With r2SCAN, we obtain for the (010) facet of VW$_{3}$ (Cmmm, #65) (6.7 Å thick film) a mean distance to the nearest neighbour of 2.651 Å, a distance between the film's outermost nuclei of 4.358 Å and a shortest distance between two atoms of 2.639 Å.
With PBEsol, we obtain for the (11$\bar{2}$0) facet of CMgPbSe (R3m, #160) (3.9 Å thick film) a mean distance to the nearest neighbour of 2.222 Å, a distance between the film's outermost nuclei of 2.177 Å and a shortest distance between two atoms of 2.059 Å.
With PBE, we obtain for the (100) facet of AsFeNa (P4/nmm, #129) (5.9 Å thick film) a mean distance to the nearest neighbour of 2.568 Å, a distance between the film's outermost nuclei of 4.710 Å and a shortest distance between two atoms of 2.312 Å.
Calculations on the (010) facet of AlGaSe$_{3}$ (Cm, #8) (5.7 Å thick film) with PBEsol yield a mean distance to the nearest neighbour of 2.379 Å, a distance between the film's outermost nuclei of 6.703 Å and a shortest distance between two atoms of 2.324 Å.
Calculations on the (11$\bar{2}$0) facet of ClLi (P6$_{3}$mc, #186) (5.9 Å thick film) with PBE yield a mean distance to the nearest neighbour of 2.318 Å, a distance between the film's outermost nuclei of 3.994 Å and a shortest distance between two atoms of 2.293 Å.
Calculations on the (110) surface of rock-salt LaSe (Fm-3m) (8.5 Å film) with r2SCAN yield a mean distance to the nearest neighbour of 2.986 Å, a distance between the film's outermost nuclei of 6.595 Å and a shortest distance between two atoms of 2.920 Å.
Calculations on the (10$\bar{1}$0) facet of C$_{2}$MoTi (R$\bar{3}$m, #166) (4.4 Å thick film) with PBE yield a mean distance to the nearest neighbour of 1.994 Å, a distance between the film's outermost nuclei of 3.376 Å and a shortest distance between two atoms of 1.907 Å.
With LDA, we obtain for the (100) surface of Ca2CuO2Cl2 (I4/mmm) (7.6 Å film) a mean distance to the nearest neighbour of 2.236 Å, a distance between the film's outermost nuclei of 6.512 Å and a shortest distance between two atoms of 1.879 Å.
With PBE+D3(BJ), we obtain for a sheet of BiSbSe2Te (R3m) (3 layers) a mean distance to the nearest neighbour of 2.904 Å, a height between the outermost atoms of 26.48 Å and a mean spacing of the layers of 9.634 Å.
With PBE, we obtain for the (010) facet of Cs$_{4}$F$_{5}$Rb (C2/m, #12) (6.4 Å thick film) a mean distance to the nearest neighbour of 2.876 Å, a distance between the film's outermost nuclei of 4.155 Å and a shortest distance between two atoms of 2.804 Å.
Calculations on the (010) facet of NbSi$_{2}$Ti (Immm, #71) (9.1 Å thick film) with PBE yield a mean distance to the nearest neighbour of 2.589 Å, a distance between the film's outermost nuclei of 6.792 Å and a shortest distance between two atoms of 2.571 Å.
With r2SCAN, we obtain for an atomically thin sheet of S$_{7}$SeZr$_{4}$ a mean distance to the nearest neighbour of 2.576 Å, a height between the outermost atoms of 3.058 Å, a lattice constant a of 7.411 Å and a mean distance from Zr to its 6 nearest neighbours of 2.586 Å.
Calculations on the (010) facet of AlGa$_{2}$Sb$_{3}$ (Imm2, #44) (6.5 Å thick film) with PBEsol yield a mean distance to the nearest neighbour of 2.652 Å, a distance between the film's outermost nuclei of 4.884 Å and a shortest distance between two atoms of 2.642 Å.
With PBE+D3(BJ), we obtain for an atomically thin sheet of BiS$_{3}$Sb$_{3}$Te$_{3}$ (Cm, #8) (2-layer stack) a mean distance to the nearest neighbour of 2.843 Å, a height between the outermost atoms of 16.84 Å and a mean spacing of the layers of 9.648 Å.
Calculations on the (010) facet of Cl$_{2}$Sr (Pnnm, #58) (6.6 Å thick film) with PBEsol yield a mean distance to the nearest neighbour of 2.797 Å, a distance between the film's outermost nuclei of 5.690 Å and a shortest distance between two atoms of 2.788 Å.
Calculations on the (010) facet of m-HfO$_{2}$ (5.2 Å thick film) with PBEsol yield a mean distance to the nearest neighbour of 1.969 Å, a distance between the film's outermost nuclei of 4.136 Å and a shortest distance between two atoms of 1.920 Å.